magnesium mercury telluride MgHg2Te3 [I-4m2] by r²SCAN -> average volume per atom 34.9 Å3/atom
As4GaIn4P(11-20) surface [R3m], 4.2 Å film by GGA-PBEsol -> ionization energy 5.21 eV
NaAgPtH4 [I-4m2] by MACE-MPA-0 (machine-learned potential) -> average volume per atom 12.0 Å3/atom
Al5As2P2Sb [Imm2], Ge_{P} center (site 1 of 2), 1 in 6 by HSE (remark: doubtful) -> total spin moment ms of the cell 0.945 μ_B